Calculated properties

monoclinic Li2CO3, neutral O vacancy (V(O)) (3-fold site), 36-atom cell, from the pure elements by PBE+D3(BJ) (remark: doubtful: it includes the strain energy of another functional's geometry) => defect formation enthalpy ΔH_f 4.9 eV
Ni3In2Bi2 (space group No. 12), (001) slab, 10.5 Å film by PBE => surface energy 0.5 J m-2
CoPdSi2 (space group No. 4), (100) slab, 4.6 Å film by PBEsol => electron work function 4.8 eV
Cu2FeSnS4 (space group Fmm2), Ga substituting for Sn, 1 in 4 by PET-OMat-S (machine-learned potential) => substitutional energy -0.9 eV
NiZnGa2 (space group No. 164), (10-10) slab, 10.0 Å film by MACE-MPA-0 (machine-learned potential) => surface energy 0.8 J m-2
Ti2VN3 (space group No. 139), (001) slab, 12.5 Å film by r2SCAN => average DOS within approximately ±0.2 eV of the Fermi level 0.511 states/eV per atom
Cd3Zn3TeS2Se3 (space group P31m) by r2SCAN => atomic volume 25 Å³ per atom
CdHg5Te6 (space group No. 1) by rev-vdW-DF2 => atomic volume 32 Å³ per atom